When a neutral vanadium-on-Si antisite (9-fold site) in orthorhombic VPt₂Si₃ in Pmc2₁ (supercell of 24 atoms) is calculated with DFT-LDA, the mean outward shift of the defect site's first shell of neighbours is 0.002 Å and the largest shift of a host atom is 0.094 Å.